Calculated properties

Within DFT (PBEsol), Mn₂NiAl₃ [P4/mmm] is found to have a D(E) averaged from about 0.2 eV below to about 0.2 eV above E_F of 0.492 states/eV per atom, a spin polarisation near the Fermi level of -31.01 %, a VRH shear modulus G of 86.56 GPa, an E_VRH of 218.0 GPa, a second-order elastic constant C11 of 287.3 GPa and a second-order elastic constant C12 of 76.23 GPa.